{"compound": "RbNaO", "space_group": "P4/nmm", "method": "HSE06", "theoretical bandgap [eV]": 3.61}